Simulation summary

## HfZr2Pt3Zn3 [Amm2]
r2SCAN+rVV10 results
density of states within about 0.2 eV of the Fermi level: 0.561 states/eV per atom

## Co3Al2Ge2 [Immm]
PBEsol+DMFT results
computed band gap: 0.00 eV

## WMo3 [Immm]
HSE03 results
computed band gap: 0.00 eV

## MgCd3Te4 [Amm2]
r2SCAN meta-GGA results
lattice constant a: 4.629 Å
lattice constant b: 9.244 Å
lattice constant c: 13.04 Å
density: 5.188 g/cm³
mean distance to the nearest neighbour: 2.820 Å

## Ta2Ti2CN [P3m1]
PET-OMAD-S (machine-learned potential) results
remark: without LO-TO splitting
highest zone-center phonon: 658 cm⁻¹

## CaLaLiS3 [C2/m], keeping the CaYLiS3 lattice
r2SCAN+rVV10 results
computed band gap: 1.53 eV

## ScAlN2 [P3m1], under biaxial strain of -2.4% in the (0001) plane
MS0 results
volume: 12.2 Å³ per atom

## NiCu2 [P-3m1]
HSE06 hybrid DFT results
volume: 11.3 Å³ per atom

## CaMgAl [P-62m]
DFT-LDA results
formation energy: -0.19 eV per atom

## TiHfWC3 [Imm2]
DFT (PBEsol) results
remark: without LO-TO splitting
highest zone-center phonon: 686 cm⁻¹

## RhPtAl2 [Pmmm]
HSE06 hybrid DFT results
formation energy: -1.23 eV per atom

## corundum-type In2O3 [R-3c], +1.5% biaxial strain in the (11-20) plane
DFT (PBEsol) results
remark: doubtful
mean electronic relative permittivity: 5.239
long-wavelength refractive index (mean over directions): 2.289
experiment: unstrained In2O3 (Ia-3): electronic permittivity = 4.08 (single crystal), refractive index = 1.958

## zinc tin nitride [R-3m]
GLLB-SC results
computed band gap: 1.42 eV

## AuCu [Pmma]
HSE12s results
density of states within about 0.4 eV of the Fermi level: 0.252 states/eV per atom

## NbF2Cl2 [P2/c], at 4.5 GPa
r2SCAN+D3(BJ) results
density of states within about 0.2 eV of the Fermi level: 0.928 states/eV per atom

## Ag2InBS4 [I-4], under biaxial strain of +3% in the (001) plane
PET-OMat-S (machine-learned potential) results
volume: 20.9 Å³ per atom

## CaCoOS [Cmc21], sheared by +1.5% between the [010] and [100] axes
PBEsol+DMFT results
largest lasting moment of a d shell in the paramagnet: 2.782 μB
largest instantaneous moment of a d shell: 2.826 μB

## sodium hydrogen selenide [Amm2]
r2SCAN+rVV10 results
remark: doubtful: this method may have relaxed the cell to another structure than the given one
volume: 19.3 Å³ per atom

## RbNaPtF6 [P312]
HSE06 hybrid DFT results
lowest optical phonon at the zone centre (negative if imaginary): 54.50 cm⁻¹

## HfScCu [P4/nmm], keeping the HfTiCu lattice
r2SCAN meta-GGA results
mean distance to the nearest neighbour: 2.706 Å
mean distance from the Sc site to its 14 nearest neighbours: 3.012 Å

## Zr4NiCu [I422]
r2SCAN meta-GGA results
computed band gap: 0.00 eV

## RbInTe2 [I4/mcm]
r2SCAN meta-GGA results
lowest optical phonon at the zone centre (negative if imaginary): 48.47 cm⁻¹
mean lattice thermal conductivity at 300 K: 1.160 W/(m K)
lattice thermal conductivity across the c axis at 300 K: 0.688 W/(m K)
lattice thermal conductivity along the c axis at 300 K: 2.103 W/(m K)
mean lattice thermal conductivity at 300 K with a single isotope of each element: 1.167 W/(m K)

## In3AlNSb3 [Amm2], sheared by +4.5% between the [010] and [001] axes
HISS results
remark: without LO-TO splitting
highest zone-center phonon: 476 cm⁻¹

## Tl2O2ClI [Pmm2]
HSE06+D3(BJ) results
formation energy: -0.69 eV per atom